Computed values

[r2SCAN] Pb2SeTe in P3m1, at 0.5 GPa (remark: without LO-TO splitting): highest zone-center phonon frequency = 141 cm-1
[r2SCAN] monoclinic La₃Y₃Bi₃Te₂Se in No. 8, pressure: 1 GPa: lowest optical phonon at the zone centre (negative if imaginary) = 51.94 cm⁻¹